DFT results

a shorted capacitor of polar (Pca21) Hf0.5Zr0.5O2 (001) between RuAl(110) electrodes, 8 cation planes thick, ordered alloy, CsCl-type RuAl strained to fit the film, abrupt single-domain model, polarization counted from cubic fluorite, with 1/2 H added for each outermost cation at its top interface, polarized away from the top interface, planes counted from the interface that the polarization points away from
functional: r²SCAN+rVV10
remark: not checked against measurements
g(EF) for cation layer 7: 0.0056 per eV per cation
g(EF) for cation layer 8: 0.099 per eV per cation

zero-bias junction of w-Al0.67Sc0.33N(0001) with Ti-terminated TiN(111) on both sides, 8 cation planes thick, ordered alloy with zigzag chains of the rarer cation, rock-salt TiN strained to fit the film, single domain, with Y in place of all the outermost cations at its top interface, polarized away from the top interface, planes counted from the interface that the polarization points away from
functional: r²SCAN+rVV10
remark: not checked against measurements; the electrode is strained by up to 5.6%
g(EF) for cation layer 7: 0.0053 per eV per cation
g(EF) for cation layer 8: 0.018 per eV per cation

IrAl(110)/Pca2_1-HfO2(001)/IrAl(110) heterostructure under short-circuit boundary conditions, 8 cation planes thick, CsCl-type IrAl strained to fit the film, abrupt single-domain model, polarization counted from cubic fluorite, polarized from bottom to top, with one O moved from the film's outermost layer into the electrode at the bottom interface, one per 79 Å², neutral cell, planes counted from the interface that the polarization points away from
functional: r²SCAN+rVV10
remark: not checked against measurements
g(EF) for cation layer 7: 0.0039 per eV per cation
g(EF) for cation layer 8: 0.062 per eV per cation

a shorted capacitor of polar (Pca21) Hf0.5Zr0.5O2 (001) between Nb-ended NbN(111) electrodes, 8 cation planes thick, ordered alloy, rock-salt NbN strained to fit the film, abrupt single-domain model, polarization counted from cubic fluorite, polarized from bottom to top, with one O moved from the film's outermost layer into the electrode at the top interface, one per 79 Å², neutral cell, planes counted from the interface that the polarization points away from
functional: r²SCAN+rVV10
remark: not checked against measurements; an electrode reconstructed
g(EF) for cation layer 7: 0.026 per eV per cation
g(EF) for cation layer 8: 0.16 per eV per cation

shorted MIM structure with nickel-terminated NiAl(001) plates and a (001)-oriented P4mm KNbO3 insulator, 16 cation layers, NbO2 below, KO above, CsCl-type NiAl lattice-matched to the film, abrupt interfaces, monodomain, polarization oriented toward the top interface, numbering from the bottom interface (P points away from it)
functional: r²SCAN+rVV10
remark: not checked against measurements
g(EF) for cation layer 7: 0.0092 per eV per cation
g(EF) for cation layer 8: 0.00019 per eV per cation
g(EF) for cation layer 9: 0.014 per eV per cation
g(EF) for cation layer 10: 0.00028 per eV per cation
g(EF) for cation layer 11: 0.020 per eV per cation
g(EF) for cation layer 12: 0.00040 per eV per cation

Pt(111)/wz-Al0.67Sc0.33N(0001)/Pt(111) heterostructure under short-circuit conditions, 8 cation planes thick, ordered alloy with zigzag chains of the rarer cation, fcc Pt strained to fit the film, single domain, with 1/3 F added for each outermost cation at its top interface, polarized toward the top interface, planes counted from the interface that the polarization points away from
functional: r²SCAN+rVV10
remark: not checked against measurements
g(EF) for cation layer 7: 0.0015 per eV per cation
g(EF) for cation layer 8: 0.032 per eV per cation

a shorted capacitor of polar (Pca21) Hf0.5Zr0.5O2 (001) between Zr(0001) electrodes, 8 cation planes thick, ordered alloy, hcp Zr strained to fit the film, abrupt single-domain model, polarization counted from cubic fluorite, polarized from bottom to top, with one O moved from the film's outermost layer into the electrode at the top interface, one per 79 Å², neutral cell, planes counted from the interface that the polarization points away from
functional: r²SCAN+rVV10
remark: not checked against measurements; the electrode is strained by up to 6.6%; an electrode reconstructed
g(EF) for cation layer 7: 0.032 per eV per cation
g(EF) for cation layer 8: 0.29 per eV per cation

tetragonal-phase (P4mm) KNbO3(001) with NbO2-terminated SrNbO3(001) top and bottom contacts shorted together, 17 cation planes thick, ending in KO, cubic perovskite SrNbO3 strained to fit the film, started as one domain, polarity named as it started, planes counted from the interface that the polarization points away from
functional: r²SCAN+rVV10
remark: not checked against measurements; the film split into two opposed domains, so its polarization and field are only means
g(EF) for cation layer 7: 0.0072 per eV per cation
g(EF) for cation layer 8: 0.70 per eV per cation
g(EF) for cation layer 9: 0.011 per eV per cation
g(EF) for cation layer 10: 0.97 per eV per cation
g(EF) for cation layer 11: 0.012 per eV per cation
g(EF) for cation layer 12: 0.79 per eV per cation

a shorted capacitor of wurtzite AlN (0001) between O-ended RuO2(101) electrodes, 8 cation planes thick, rutile RuO2 strained to fit the film, single domain, polarized from bottom to top, with one N vacancy in the outermost layer at the top interface, one per 50 Å², neutral cell, planes counted from the interface that the polarization points away from
functional: r²SCAN+rVV10
remark: not checked against measurements; an electrode reconstructed
g(EF) for cation layer 7: 0.0030 per eV per cation
g(EF) for cation layer 8: 0.016 per eV per cation

zero-bias junction of w-Zn0.67Mg0.33O(0001) with Ta-terminated TaC(111) on both sides, 8 cation planes thick, ordered alloy (minority cations in zigzag chains), epitaxially strained rock-salt TaC, single polar domain, cation planes indexed along the polarization direction
functional: r²SCAN+rVV10
remark: not checked against measurements; an interface reacted
g(EF) for cation layer 7: 0.0043 per eV per cation
g(EF) for cation layer 8: 0.015 per eV per cation